ordered Hg0.5Zn0.5Se (110) (I-42d), 4.2 Å film by HSE06 → mean distance to the nearest neighbour 2.443 Å, distance between the film's outermost nuclei 2.727 Å, shortest distance between two atoms 2.384 Å
La4HfAs5 (100) (I4), 9.4 Å film by PBEsol → mean distance to the nearest neighbour 2.787 Å, distance between the film's outermost nuclei 8.646 Å, shortest distance between two atoms 2.573 Å
YInBi2 (110) (P4/mmm), 11.8 Å film by r2SCAN → mean distance to the nearest neighbour 3.187 Å, distance between the film's outermost nuclei 9.136 Å, shortest distance between two atoms 3.055 Å
FePTe (001) (P2_1/c), 11.0 Å film by r2SCAN → mean distance to the nearest neighbour 2.285 Å, distance between the film's outermost nuclei 9.674 Å, shortest distance between two atoms 2.106 Å
CrB-type YGe (110), 7.9 Å film by r2SCAN → mean distance to the nearest neighbour 2.790 Å, distance between the film's outermost nuclei 6.404 Å, shortest distance between two atoms 2.673 Å
AuSn3Sb (001) (P2_1/c), 11.9 Å film by r2SCAN → mean distance to the nearest neighbour 2.865 Å, distance between the film's outermost nuclei 10.50 Å, shortest distance between two atoms 2.769 Å
La2Pd2Sn (100) (P4/mbm), 15.6 Å film by r2SCAN → mean distance to the nearest neighbour 2.907 Å, distance between the film's outermost nuclei 14.25 Å, shortest distance between two atoms 2.786 Å
Ga2NP (110) (Pmc2_1), 12.1 Å film by HSE06 → mean distance to the nearest neighbour 2.020 Å, distance between the film's outermost nuclei 10.98 Å, shortest distance between two atoms 1.815 Å
CaIn2Ir4Ge4 (100) (I-42m), 10.3 Å film by r2SCAN → mean distance to the nearest neighbour 2.522 Å, distance between the film's outermost nuclei 9.541 Å, shortest distance between two atoms 2.358 Å
TiTa8 (I4/mmm), (100) surface, 9.8 Å film by r2SCAN → mean distance to the nearest neighbour 2.771 Å, distance between the film's outermost nuclei 7.855 Å, shortest distance between two atoms 2.725 Å
FeCo2B, (010) film, about 10 Å thick, with Ni for the outermost Co by PBEsol → mean distance to the nearest neighbour 2.011 Å, height between the outermost atoms 8.811 Å, distance from a replaced site to the nearest atom of the rest of the film 1.960 Å
La3Pd6Zn2Al (10-10) (P-3m1), 9.8 Å film by r2SCAN → mean distance to the nearest neighbour 2.649 Å, distance between the film's outermost nuclei 8.315 Å, shortest distance between two atoms 2.491 Å
SrRh2Sn2 (101) (I4/mmm), 12.3 Å film by r2SCAN → mean distance to the nearest neighbour 2.715 Å, distance between the film's outermost nuclei 11.69 Å, shortest distance between two atoms 2.500 Å
ScPdP (P-62m), (10-10) surface, 11.3 Å film by r2SCAN → mean distance to the nearest neighbour 2.522 Å, distance between the film's outermost nuclei 10.08 Å, shortest distance between two atoms 2.439 Å
AsP (P2/m), 2D sheet, 1 layer by rVV10 → mean distance to the nearest neighbour 2.335 Å, height between the outermost atoms 1.461 Å, lattice constant a 3.485 Å, lattice constant b 6.014 Å
Nb4Mo3Ru2 (10-10) (P-3m1), 7.7 Å film by r2SCAN → mean distance to the nearest neighbour 2.583 Å, distance between the film's outermost nuclei 6.299 Å, shortest distance between two atoms 2.502 Å
Cu8Ge (110) (I4/mmm), 10.7 Å film by r2SCAN → mean distance to the nearest neighbour 2.491 Å, distance between the film's outermost nuclei 8.864 Å, shortest distance between two atoms 2.469 Å
CrAl12 (001) (Im-3), 3.7 Å film by r2SCAN → mean distance to the nearest neighbour 2.677 Å, distance between the film's outermost nuclei 2.801 Å, shortest distance between two atoms 2.670 Å
LaIn6 (P4/nbm), (101) surface, 7.8 Å film by r2SCAN → mean distance to the nearest neighbour 3.034 Å, distance between the film's outermost nuclei 7.545 Å, shortest distance between two atoms 2.894 Å
GaSb (0001) (R-3m), 14.2 Å film by r2SCAN → mean distance to the nearest neighbour 2.577 Å, distance between the film's outermost nuclei 11.20 Å, shortest distance between two atoms 2.511 Å
KRuTeO6 (P312), (11-20) surface, 7.8 Å film by HSE06 (remark: not the ground state) → mean distance to the nearest neighbour 1.943 Å, distance between the film's outermost nuclei 7.768 Å, shortest distance between two atoms 1.664 Å
SrAu2SnSe4 (010) (I222), 7.9 Å film by r2SCAN → mean distance to the nearest neighbour 2.540 Å, distance between the film's outermost nuclei 7.239 Å, shortest distance between two atoms 2.437 Å
La6AgIn5, thin (010)-oriented layer, about 8 Å thick ({110} on the underlying cubic axes), with Al for the outermost In by PBEsol → mean distance to the nearest neighbour 3.260 Å, height between the outermost atoms 5.379 Å, distance from a replaced site to the nearest atom of the rest of the film 3.247 Å
CsScGeBr6 (11-20) (P312), 7.0 Å film by r2SCAN → mean distance to the nearest neighbour 2.645 Å, distance between the film's outermost nuclei 6.344 Å, shortest distance between two atoms 2.432 Å
Y2Ni6B, thin (111)-oriented layer, about 9 Å thick (on the ordered crystal's own axes), with Dy for the outermost Y by PBEsol → mean distance to the nearest neighbour 2.146 Å, height between the outermost atoms 7.280 Å, distance from a replaced site to the nearest atom of the rest of the film 2.772 Å
double perovskite MgLa2RhO6 (010), 11.2 Å film by r2SCAN → mean distance to the nearest neighbour 2.056 Å, distance between the film's outermost nuclei 10.37 Å, shortest distance between two atoms 1.914 Å
Cd2SnS2Se (P3m1), (11-20) surface, 7.9 Å film by r2SCAN → mean distance to the nearest neighbour 2.587 Å, distance between the film's outermost nuclei 7.087 Å, shortest distance between two atoms 2.504 Å
Pt2AuCu (11-20) (R-3m), 12.4 Å film by r2SCAN → mean distance to the nearest neighbour 2.625 Å, distance between the film's outermost nuclei 11.43 Å, shortest distance between two atoms 2.528 Å
NbPt8 (001) (I4/mmm), 7.8 Å film by r2SCAN → mean distance to the nearest neighbour 2.692 Å, distance between the film's outermost nuclei 5.867 Å, shortest distance between two atoms 2.656 Å
Cd4ZnS4Te (I-4m2), (100) surface, 8.3 Å film by HSE06 → mean distance to the nearest neighbour 2.472 Å, distance between the film's outermost nuclei 7.321 Å, shortest distance between two atoms 2.307 Å
Ba2MgAu (110) (P4/mmm), 11.4 Å film by r2SCAN → mean distance to the nearest neighbour 3.397 Å, distance between the film's outermost nuclei 8.887 Å, shortest distance between two atoms 3.267 Å
Au5Zn4Al (110) (P4/mmm), 8.9 Å film by r2SCAN → mean distance to the nearest neighbour 2.690 Å, distance between the film's outermost nuclei 7.180 Å, shortest distance between two atoms 2.658 Å